Crystal, Symmetry, Case, Method, Substitution energy [eV]
Ag5Al3, R3m, "Si substituting for Al (site 1 of 3), 1 in 12", r²SCAN+rVV10, 0.56
tetragonal intermetallic NbFeNiGa, I-4m2, "Pt replacing Fe, 1 of 8 replaced", r²SCAN, -1.12
hexagonal BaGaBO3F2, P6_3/m, "Cd replacing Ga, 1 of 6 replaced", r²SCAN, 4.70
monoclinic scandium copper oxide (ScCu2O4), C2/c, "Lu replacing Sc, 1 of 4 replaced", MACE-MPA-0 (machine-learned potential), -0.71